PBEsol on HSE06 geometries gives Hf-site Al neighboring an interstitial H atom in monoclinic HfO2 (charge -1, spin 1/2, about C1 symmetry, nucleus: Hf with 7 O at 2.05 to 2.36 Å and 1 H at 2.56 Å, with the most spin) (remark: hardly checked against measurements for such a metal; this charge is never the stable one; the orbital term is left out, and may be large; the isotropic part lacks core polarization) an isotropic ¹⁷⁷Hf hyperfine coupling a of 0.48 MHz and an axial ¹⁷⁷Hf hyperfine coupling b (A∥ = a + 2b) of 6.00 MHz.